DFT results

[r2SCAN meta-GGA] ThMn12-type YCo12: number of electrons in occupied 4d states per Y atom = 2.4, occupied Y 4d band center relative to the Fermi level = -2.94 eV, number of electrons in occupied 3d states per Co atom = 7.8, occupied Co 3d band center relative to the Fermi level = -2.96 eV
[HSE06 hybrid DFT] Ag3SiP7 (P21/m): computed E_g = 0.97 eV
[r2SCAN+rVV10] BiZnO2F (P21/m): hole effective mass along [010] = 0.73 mₑ, hole eff. mass (c direction) = 2.1 mₑ
[r2SCAN meta-GGA] HfTa2B4 (Immm): mean imaginary part of the interband dielectric function from 800 to 2500 nm = 36
[r2SCAN+U+rVV10] C2H9N2O5PTi (P21/c): mean Bader charge on nitrogen atoms = -1.17 e, mean Bader charge on hydrogen atoms = 0.29 e, mean Bader charge on titanium atoms = 2.41 e, mean Bader charge on carbon atoms = 0.33 e, mean Bader charge on phosphorus atoms = 3.88 e, mean Bader charge on oxygen atoms = -1.44 e
[r2SCAN meta-GGA] Ba4(HF2)(PF6)3F4 (P-1): first-neighbor distance r(H–F) = 1.14 Å, first-neighbor distance r(P–F) = 1.60 Å, first-neighbor distance r(Ba–F) = 2.53 Å
[r2SCAN meta-GGA] Sc3Ru2PdIn3 (P-62m): formation energy = -0.54 eV/atom
[r2SCAN meta-GGA] La2Fe3IrGe4 (P-4m2): density of states at the Fermi level with spin-orbit coupling = 0.40 per eV per atom